First-principles data

At the revPBE+D3 level, Na2IrO3 (C2/m) (remark: without LO-TO splitting) shows a highest phonon wavenumber at q = 0 (without LO–TO splitting) of 538 cm⁻¹.